Simulation summary

At the PBEsol ΔSCF on r²SCAN geometries level, a Zr atom (bonded to 7 O at 2.06 to 2.43 Å and 1 N at 2.82 Å; 2.9 Å into the amorphous ZrO2 from the electrode's outer plane) in a stack of amorphous ZrO2 capacitor with TiN(001) electrodes (remark: atoms' shifts narrowly missed their lab check; one small model of the interface; the stack has a lower, rebuilt form; a final state screened by an electron from the metal, up to 1 eV under the poorly screened one; the oxide's binding energies are probably too high) shows a Zr 3d binding energy relative to gas-phase ZrF4 (solid referenced to the Fermi level, gas to the vacuum level) of -8.42 eV.